With r2SCAN+D3(BJ), we obtain for As2STe2 (#8) a volume of 26.9 Å^3/atom.